* SrBe2N2 [I4/mcm, tetragonal], calculated at 300 K: r2SCAN meta-GGA lattice thermal conductivity within one 100 nm grain (a) 15 W/(m K), lattice thermal conductivity within one 100 nm grain (b) 15 W/(m K), lattice thermal conductivity within one 100 nm grain (c) 5.0 W/(m K)
* U2Co3Ge [P63/mmc, hexagonal]: r2SCAN meta-GGA vibrational free energy (50 K) 30 meV/atom, vibrational free energy (100 K) 26 meV/atom, vibrational free energy (200 K) 6 meV/atom, vibrational free energy (298 K) -24 meV/atom, vibrational free energy (600 K) -161 meV/atom, vibrational free energy (1000 K) -402 meV/atom